{"compound": "Si(100)-(2×1), with one Cl on each dimer atom", "system": "etch step (*Si)SiCl3 → *SiCl + SiCl2(g) (SiCl2 leaving; once the site has reacted with 2 HCl), 1.18 nm² cell", "method": "r²SCAN+rVV10", "remark": "includes the strain of a crowded layer", "equilibrium length of the newly formed Si-Cl bond in the optimized product structure [angstrom]": 2.09}
{"compound": "gaseous SbH2(OiPr)", "system": "name: dihydrido(isopropoxo)antimony", "method": "r²SCAN-D4//ωB97X-D3(BJ)", "remark": "not checked against measurements; the ion is at best metastable", "adiabatic ionisation potential (AIP) [eV]": 8.54}
{"compound": "(101) surface of α-cristobalite SiO₂ with 4.9 Q³ silanols/nm²", "system": "band of the O-H stretch of weakly hydrogen-bonded OH bonded to Si (the higher in wavenumber of 2 such; one mode per cell) at the reacting site after the step Hf-O-H* + HfCl4 → Hf-O-HfCl3* + HCl (earlier: HfCl4 binds at O-H and loses Cl as HCl, then H2O replaces the grafted group's Cl with OH, releasing HCl (three times)), lateral cell size 1.6 nm²", "method": "r²SCAN+rVV10", "remark": "the product may have lower forms", "mean bond distance of the stretching bonds [angstrom]": 0.968, "k∥ (Cartesian, interatomic, along the bond) [eV/Å²]": 46.7, "H···Cl hydrogen-bond length [angstrom]": 2.43}
{"compound": "γ-TiAl(110) slab with one Ni-for-Al substitution in the top atomic layer of its Al-terminated surface", "system": "indexing convention: 4 atoms per unit cell", "method": "rev-vdW-DF2", "remark": "this method missed its lab check on pure metals", "energy change on replacing one Al with Ni (solid Al and ferromagnetic solid Ni reservoirs) [eV]": 0.35, "E_segr from a like site at 5.5 Å depth to this site (negative if exothermic) [eV]": 0.00}
{"compound": "trinickel silicide (Ni₃Si)", "space_group": "No. 221", "system": "silicon vacancy", "method": "r²SCAN + dilute-defect thermodynamics", "remark": "not checked against measurements; it's magnetic in only some functionals", "effective defect formation energy in the stoichiometric compound at low temperature [eV]": 2.10}
{"compound": "neutral Li atom interacting with a neutral Ga atom in vacuum", "system": "screened-to-unscreened ratio of the internuclear potential, for the lowest state found", "method": "scalar-relativistic r²SCAN", "remark": "not checked against measurements", "V(r)/[Z₁Z₂e²/(4πε₀r)] at a separation of 2.2 Å": -0.00107}
{"compound": "the gas-phase dissociative ionization e⁻ + PCl2(SMe) → PCl2 + SMe⁺ + 2 e⁻", "method": "r²SCAN-D4//ωB97X-D3(BJ)", "remark": "not checked against measurements", "thermodynamic threshold energy at 0 K [eV]": 11.61}
{"compound": "gas-phase negative ion formation via e⁻ + FeOCl → FeO + Cl⁻", "method": "PBE0-D3(BJ)//ωB97X-D3(BJ)", "remark": "not checked against measurements; the double hybrid and the other functionals disagree; a ground state's spin is unsure", "thermodynamic threshold energy at 0 K [eV]": 0.47}
{"compound": "Ge(OH)₂ + H channel of gas-phase GeH(OH)₂ dissociation", "method": "ωB97M-V//ωB97X-D3(BJ)", "remark": "not checked against measurements", "bond strength (BDE, 0 K) [eV]": 1.00}
{"compound": "adsorbate reaction H₂* + Cl* ⟶ HCl* + H* on the (111) surface of nickel", "method": "optB88-vdW//rev-vdW-DF2", "remark": "not checked against measurements", "reaction energy for separately adsorbed reactants and products [eV]": 0.84}
{"compound": "InGaZnO₄ in a low-density amorphous state at 4.75 g/cm³", "system": "O atom (bonded to 1 In, 1 Ga and 1 Zn at 1.81 to 2.06 Å), undefected host, quenched structure no. 6", "method": "HSE06 on r²SCAN geometries", "remark": "such values missed their lab check; a learned potential made the glass", "nuclear quadrupole coupling constant C_Q of ¹⁷O [MHz]": 6.59}
{"compound": "tetragonal (P42/nmc) phase of ZrO₂ doped with Ba on 3.12% of cation sites, with 1.56% of the O sites vacant for charge compensation", "system": "fully relaxed Zr₃₁BaO₆₃ supercell, one special quasi-random structure", "method": "r²SCAN+rVV10", "effective coordination number of Ba": 7.4, "mean bond length of barium atoms [angstrom]": 2.577, "effective coordination number of Zr": 6.5, "mean bond length of zirconium atoms [angstrom]": 2.149, "effective coordination number of O": 3.3, "mean bond length of oxygen atoms [angstrom]": 2.151}
{"compound": "gas-phase dissociation SnMe3(OSiH3)⁻ → SnMe2(OSiH3) + CH3⁻", "method": "ωB97M-V//ωB97X-D3(BJ)", "remark": "not checked against measurements; the ion is at best metastable; a dipole-bound anion wouldn't show in this basis", "dissociation energy D_0 [eV]": 2.84}
{"compound": "bare W(110) versus amorphous Si3N4 with 4.3 NH2 and 4.3 NH per nm²", "system": "initial uptake of Hf(NO3)4 after the inhibitor acetylacetone (enol) (100 Pa; a layer with a one-molecule gap in each cell wherever it stays), precursor at 10 Pa", "method": "transition-state theory on r²SCAN+rVV10 (no better than guessing on published processes)", "remark": "this method missed its lab check on sticking probabilities; first steps on ideal surfaces, not a film's selectivity; one patch of a glass that a learned potential made; the slab has a lower form; this approach missed its lab check on selectivity; uptake on Si3N4 may be too high; uptake on W(110) may be too high", "log10 of the ratio of the uptake rate on W(110) to that on Si₃N₄ at 150 °C": 0.0, "log10 of the ratio of the uptake rate on W(110) to that on Si₃N₄ at 250 °C": 0.7, "log10 of the ratio of the uptake rate on W(110) to that on Si₃N₄ at 350 °C": 1.7}
{"compound": "vapor-phase ligand metathesis of SiH₂I₂ with Al(CH₃)₃ giving SiH₂ICH₃ and Al(CH₃)₂I", "method": "ωB97M-V//ωB97X-D3(BJ)", "κ_Eck at 100 °C for the highest-lying TS": 1, "κ_Eck at 200 °C for the highest-lying TS": 1, "κ_Eck at 300 °C for the highest-lying TS": 1, "κ_Eck at 400 °C for the highest-lying TS": 1}
{"compound": "the gas-phase dissociation Mo(iPrCp)2⁻ → Mo(iPrCp) + iPrCp⁻", "method": "ωB97M-V//ωB97X-D3(BJ)", "remark": "not checked against measurements", "dissociation energy D_0 [eV]": 4.39}
{"compound": "β-Ga2O3 (C2/m) with Zr on 8.33% of the Ga sites (3.2×10²¹ cm⁻³)", "system": "periodic array of neutral dopants, site beside 6 O, at the undoped r2SCAN lattice, no spin-orbit coupling", "method": "TASK on r²SCAN geometries", "remark": "not checked against measurements; dopant states pin the Fermi level, so the carrier count is an estimate", "shift of the valence band maximum on doping, referenced to the host atomic cores [eV]": -0.150, "VBM spectral weight [%]": 91, "Zr contribution to the valence band maximum [%]": 0.2, "shift of the conduction band minimum on doping, referenced to the host atomic cores [eV]": 0.056, "conduction-band-edge spectral weight after doping [%]": 91, "Zr-projected weight of the conduction-band edge [%]": 1.8}
{"compound": "tetragonal (P42/nmc) ZrO2 with Ti on 6.25% of the cation sites", "system": "clamped to the polar phase's (111) plane at -1% biaxial strain, in its own lowest orientation, one quasi-random Zr30Ti2O64 cell", "method": "r²SCAN+rVV10", "remark": "this method missed its lab check", "tr(ε^S)/3 (static, relative)": 51.6, "static ε^S33 in the film frame, fourfold axis at ~55° to the film normal": 65.5, "smallest principal component of the clamped static dielectric tensor": 18.9, "intermediate principal static dielectric constant at constant strain": 48.9, "largest principal static εr at constant strain": 86.9}
{"compound": "a-GaZnO (Ga:Zn = 1:5)", "system": "Ga atom (neighbours O at 1.84, 1.90, 1.93, 1.93 and 2.18 Å; nearest metal Ga at 2.86 Å; 3.8 Å from the defect) at an O vacancy (charge +1; the missing O was bonded to 1 Ga and 3 Zn; nearest metals Ga at 1.7 Å, Zn at 1.9 Å, Zn at 2.5 Å, Zn at 2.7 Å and Ga at 3.2 Å)", "method": "LAK on r²SCAN geometries", "remark": "not checked against measurements; a learned potential made the glass; the isotropic part lacks core polarization; this form is never the stable one in HSE06", "Ga-69 isotropic HFCC [MHz]": 23.2, "principal value of A(⁶⁹Ga) with the smallest magnitude [MHz]": 20.6, "⁶⁹Ga hyperfine tensor eigenvalue of second-largest magnitude [MHz]": 20.8, "principal value of A(⁶⁹Ga) with the largest magnitude [MHz]": 28.3}
{"compound": "gas-phase reaction between SiHCl₃ and SiF₂ yielding the insertion product SiHCl₂SiClF₂", "method": "PBE0-D3(BJ)//ωB97X-D3(BJ)", "enthalpy change of the reaction at 298 K [kJ mol⁻¹]": -141.3}
{"compound": "cubic boron nitride", "system": "boron vacancy, charge 0, spin 3/2, about Td symmetry, nucleus: N with 4 B at 1.56 to 1.58 Å, 2.45 Å from the atom with the most spin, mean of 12 alike", "method": "DD-PBE0 on HSE06 geometries", "a_iso(¹⁴N) [MHz]": 2.22, "¹⁴N dipolar HFCC A_dip (A∥ = A_iso + 2A_dip) [MHz]": 0.84, "¹⁴N nuclear quadrupole coupling constant [MHz]": 0.20, "net unpaired spin inside the atomic Voronoi polyhedron [electrons]": 0.038}
{"compound": "amorphous Al₂O₃ with 7.2 OH/nm²", "system": "reaction Mo(MeCp)(CO)2(NO) → Mo(MeCp)(CO)(NO)* + CO (Mo(MeCp)(CO)2(NO) = dicarbonyl(methylcyclopentadienyl)(nitrosyl)molybdenum) at a full inhibitor layer of aniline (bound by aniline + OH* → C6H6N* + H2O; 4.5 per nm²), less one molecule per cell,, surface cell area 1.11 nm², p = 10 Pa", "method": "transition-state theory on HSE06-D3(BJ)//r²SCAN+rVV10", "remark": "not checked against measurements; a higher saddle may lie on the way; from a constrained structure, not a true saddle; one patch of a glass that a learned potential made; the constraint may raise the top; the slab has a lower form; the true top may be higher; with estimated vibrations", "decadic logarithm of the rate coefficient in s⁻¹ for reaction out of the adsorbed state at 250 °C": -23.7}
{"compound": "deposition of MoSi₂(s) from MoF₅(g) and 13/12 Si₃H₈(g), releasing 5/4 SiF₄(g) and 13/3 H₂(g)", "method": "ωB97M-V with measured sublimation enthalpies and rev-vdW-DF2's formation energy of the solid", "remark": "this method missed its lab check", "change in enthalpy on reaction, ΔH, at 298 K [eV]": -9.41}
{"compound": "threefold-coordinated N with a dangling bond (bonded to two Si and one Ga) near Si₃N₄/Al₀.₂₅Ga₀.₇₅N interfaces on polar Al₀.₂₅Ga₀.₇₅N faces", "system": "1.4 Å into the amorphous Si3N4 from interface 1, the metal face, (0001), of Al0.25Ga0.75N against Si3N4", "method": "HSE", "remark": "one site in one model; this method missed its lab check", "A_iso(14N) of the atom with the highest spin population, q = 0 [MHz]": 34.4}
{"compound": "Heusler LiAg₂In", "method": "RPBE + Boltzmann transport with electron-phonon scattering", "remark": "the same calculation in r2SCAN missed its lab check", "phonon-limited electrical resistivity at 295 K [μΩ cm]": 8.95, "electron mean free path λ at 295 K, from the ρλ product and the phonon-limited resistivity [nm]": 11.3}
{"compound": "single gold atom on free-standing graphene with a C monovacancy under a 6% biaxial tensile strain", "system": "at its landing site", "method": "r²SCAN+rVV10", "Bader charge of Au [e]": 0.36, "Hirshfeld moment on Au [μB]": 0.34, "total spin moment M_tot [μB]": 1, "nearest-neighbour Au–C distance [angstrom]": 1.99}
{"compound": "gas-phase reaction TaCl4(OMe) → TaCl4 + OMe", "method": "CCSD(T)//PBE0-D3(BJ)", "remark": "not checked against measurements", "bond dissociation enthalpy (BDE) at 298 K [kJ mol⁻¹]": 400.6}
{"compound": "SiCl* + * → Cl* + Si* on Mo(321), with * a surface site", "method": "rev-vdW-DF2", "remark": "this method missed its lab check; the saddle is mainly another motion than the bond's breaking", "activation barrier relative to the adsorbed reactant [eV]": 0.01}
{"compound": "Cu3Au-type TaIr₃", "system": "r2SCAN-relaxed structure", "method": "r²SCAN + Boltzmann transport with a constant mean free path", "remark": "this method missed its lab check; the bands' parts of the mean Hall coefficient nearly cancel, so unequal scattering could change even its sign", "effective carrier density derived from the magnitude of the averaged Hall coefficient at 295 K [×10²² cm⁻³]": 18.4, "Hall-effect mobility at 295 K per nm of carrier mean free path [cm² V⁻¹ s⁻¹]": 0.246}
{"compound": "elementary step AlH* → Al* + H* on Al/Ni-terminated NiAl(110)", "method": "rev-vdW-DF2", "d(Al–H) at the transition state for the bond being cleaved [angstrom]": 2.43, "imaginary frequency of the transition state (magnitude, rigid slab) [cm⁻¹]": 179, "Q_ads^TS (Bader, net) [e]": 0.29, "E_ZPE(TS) − E_ZPE(IS) [eV]": -0.04}
{"compound": "amorphous HfO₂ with 6.7 OH/nm²", "system": "reaction Hf(NMe2)4 → HfC8H24N4(H)* (in which the surface's O-H bond parts, with what it took from the surface in brackets; Hf(NMe2)4 = tetrakis(dimethylamido)hafnium) at a full inhibitor layer of butylphosphonic acid (bound by BuPO3H2 + OH* → PC4H10O3* + H2O; 3.3 per nm²), less one molecule per cell,, lateral cell area: 1.19 nm²", "method": "rev-vdW-DF2//r²SCAN+rVV10", "remark": "not checked against measurements; one patch of a glass that a learned potential made", "energy change of reaction from isolated reactants to adsorbed products [eV]": -1.49}
{"compound": "tetragonal (P42/nmc) Hf0.5Zr0.5O2 with Ba on 3.12% of the cation sites and compensating vacancies on 1.56% of the O sites", "system": "clamped to the polar phase's (111) plane at 0% biaxial strain, in its own lowest orientation, one quasi-random Zr16Hf15BaO63 cell", "method": "r²SCAN", "remark": "not checked against measurements; the tetragonal cell is distorted, and is tetragonal only on average", "tr(ε∞)/3": 4.87}